First-principles data

Formula	Space group	System	Method	Remark	Result
Ru<sub>2</sub>Rh	P-3m1, trigonal	(0001) surface, 12.8 Å thick film	DFT-PBEsol	-	DOS near E<sub>F</sub> (about ±0.2 eV) 1.244 states/eV per atom
Co<sub>3</sub>Sn<sub>4</sub>	R-3m, rhombohedral	-	optPBE-vdW	-	DOS near E<sub>F</sub> (about ±0.2 eV) 0.838 states/eV per atom
AgCu<sub>5</sub>Zn<sub>4</sub>	P4/mmm, tetragonal	(101) surface, 11.4 Å thick film	r²SCAN+SOC	doubtful: the k-mesh, or the interpolation on it, may be too coarse	DOS near E<sub>F</sub> (about ±0.2 eV) 0.245 states/eV per atom
Ca5RhPd4	P4/mmm	(110) surface, 5.0 Å film	DFT-PBEsol	-	DOS near E<sub>F</sub> (about ±0.2 eV) 0.466 states/eV per atom
Sc4ZrN5	Immm	(010) surface, 8.9 Å film	HSE12s	-	DOS near E<sub>F</sub> (about ±0.2 eV) 0.132 states/eV per atom
MnAsSe<sub>4</sub>	C2/m, monoclinic	freestanding sheet, layer count 1	DFT-HSE06	-	DOS near E<sub>F</sub> (about ±0.2 eV) 0.242 states/eV per atom; spin polarization near E<sub>F</sub> 7.41 %; highest spin magnetic moment among all atomic sites 3.597 μB
PtSi	I4/mcm, tetragonal	(101) surface, 8.0 Å thick film	MS-PBEl	-	DOS near E<sub>F</sub> (about ±0.2 eV) 0.467 states/eV per atom
Nb<sub>8</sub>Au	I4/mmm, tetragonal	(110) surface, 13.7 Å thick film	DFT (LDA)	-	DOS near E<sub>F</sub> (about ±0.2 eV) 1.163 states/eV per atom
Ti<sub>2</sub>TaW<sub>2</sub>Mo<sub>4</sub>	C2/m, monoclinic	-	DFT-PBEsol	-	DOS near E<sub>F</sub> (about ±0.2 eV) 0.721 states/eV per atom; Hill-averaged shear modulus G<sub>H</sub> 95.45 GPa; isotropic Young's modulus in the Voigt–Reuss–Hill (VRH) scheme 252.1 GPa; Poisson's ratio (Voigt–Reuss–Hill average) 0.321; aggregate compressional wave velocity V<sub>P</sub> 5.458 km/s; polycrystalline transverse sound velocity 2.805 km/s
Ru<sub>2</sub>RhPt	P4mm, tetragonal	(110) surface, 7.6 Å thick film	DFT-PBEsol	-	DOS near E<sub>F</sub> (about ±0.2 eV) 1.285 states/eV per atom
AlNbC2	R-3m	-	DFT-r2SCAN	-	DOS near E<sub>F</sub> (about ±0.2 eV) 0.153 states/eV per atom; avg. Fermi velocity v<sub>F</sub> 7.246 10⁵ m/s
Co<sub>4</sub>NiAl<sub>5</sub>	P4/mmm, tetragonal	(110) surface, 8.0 Å thick film	DFT-PBEsol	-	DOS near E<sub>F</sub> (about ±0.2 eV) 0.659 states/eV per atom
Nb6NiCu	I4/mmm	(100) surface, 4.6 Å film	DFT-PBEsol	doubtful	DOS near E<sub>F</sub> (about ±0.2 eV) 1.021 states/eV per atom
W<sub>4</sub>Mo<sub>5</sub>	I4/mmm, tetragonal	(110) surface, 13.3 Å thick film	DFT (LDA)	-	DOS near E<sub>F</sub> (about ±0.2 eV) 0.698 states/eV per atom
SrNi<sub>4</sub>Sn<sub>2</sub>	-	(101) surface slab, approximately 8 Å thick	DFT-PBEsol	-	DOS near E<sub>F</sub> (about ±0.2 eV) 0.763 states/eV per atom
LaPtBN	P4/nmm, tetragonal	(100) surface, 5.7 Å thick film	DFT-HSE06	doubtful	DOS near E<sub>F</sub> (about ±0.2 eV) 0.245 states/eV per atom
AgSb<sub>2</sub>Te<sub>4</sub>	R-3m, rhombohedral	freestanding sheet, layer count 1	rVV10	-	DOS near E<sub>F</sub> (about ±0.2 eV) 0.552 states/eV per atom
PdAu6In2	C2/m	(010) surface, 6.2 Å film	DFT-PBEsol	-	DOS near E<sub>F</sub> (about ±0.2 eV) 0.307 states/eV per atom
Sc<sub>6</sub>ZnSe<sub>5</sub>	C2/m, monoclinic	(010) surface, 17.2 Å thick film	HISS	-	DOS near E<sub>F</sub> (about ±0.2 eV) 0.316 states/eV per atom
NbW<sub>2</sub>S<sub>3</sub>Te<sub>3</sub>	Cm, monoclinic	freestanding sheet, N = 2 layers	optB86b-vdW	-	DOS near E<sub>F</sub> (about ±0.2 eV) 0.433 states/eV per atom
Ru<sub>3</sub>Rh<sub>3</sub>Co	R3m, rhombohedral	-	DFT-PBEsol	-	DOS near E<sub>F</sub> (about ±0.2 eV) 1.177 states/eV per atom; spin polarization near E<sub>F</sub> -6.78 %; highest spin magnetic moment among all atomic sites 1.756 μB
WCr<sub>5</sub>	C2/m, monoclinic	(110) surface, 11.0 Å thick film	HSE12s	-	DOS near E<sub>F</sub> (about ±0.2 eV) 0.526 states/eV per atom
MgRhPdZn	F-43m, cubic	(110) surface, 4.3 Å thick film	vdW-DF-C09	-	DOS near E<sub>F</sub> (about ±0.2 eV) 0.512 states/eV per atom
Y<sub>2</sub>PtSi	P2<sub>1</sub>/m, monoclinic	(001) surface, 14.6 Å thick film	DFT-HSE06	-	DOS near E<sub>F</sub> (about ±0.2 eV) 0.213 states/eV per atom
Zr2Zn3	Fdd2	(100) surface, 6.9 Å film	DFT-PBEsol	-	DOS near E<sub>F</sub> (about ±0.2 eV) 1.127 states/eV per atom
La5P4S	I4/mmm	(001) surface, 14.9 Å film	DFT-HSE06	-	DOS near E<sub>F</sub> (about ±0.2 eV) 0.179 states/eV per atom
YRh<sub>2</sub>Sn	I4/mmm, tetragonal	(100) surface, 11.1 Å thick film	DFT-r2SCAN	-	DOS near E<sub>F</sub> (about ±0.2 eV) 0.383 states/eV per atom
Mg<sub>5</sub>Zr<sub>4</sub>	I4/mmm, tetragonal	(110) surface, 13.9 Å thick film	DFT-r2SCAN	-	DOS near E<sub>F</sub> (about ±0.2 eV) 1.126 states/eV per atom
Zr<sub>2</sub>NbIn	P4/mmm, tetragonal	-	DFT-PBEsol	-	DOS near E<sub>F</sub> (about ±0.2 eV) 0.985 states/eV per atom; avg. Fermi velocity v<sub>F</sub> 3.501 10⁵ m/s; Hill-averaged shear modulus G<sub>H</sub> 45.70 GPa; isotropic Young's modulus in the Voigt–Reuss–Hill (VRH) scheme 121.1 GPa; elastic stiffness c11 165.8 GPa; elastic stiffness c12 100.8 GPa
PdCu<sub>4</sub>	C2/m, monoclinic	-	DFT (LDA)	-	DOS near E<sub>F</sub> (about ±0.2 eV) 0.321 states/eV per atom
Co<sub>5</sub>NiCu	R3m, rhombohedral	(11-20) surface, 6.1 Å thick film	DFT-PBEsol	-	DOS near E<sub>F</sub> (about ±0.2 eV) 1.093 states/eV per atom; spin polarization near E<sub>F</sub> -73.81 %; highest spin magnetic moment among all atomic sites 1.892 μB
PtNi<sub>2</sub>Cu<sub>3</sub>	Cm, monoclinic	(010) surface, 6.5 Å thick film	DFT-HSE06	-	DOS near E<sub>F</sub> (about ±0.2 eV) 0.244 states/eV per atom; spin polarization near E<sub>F</sub> 1.47 %; highest spin magnetic moment among all atomic sites 1.087 μB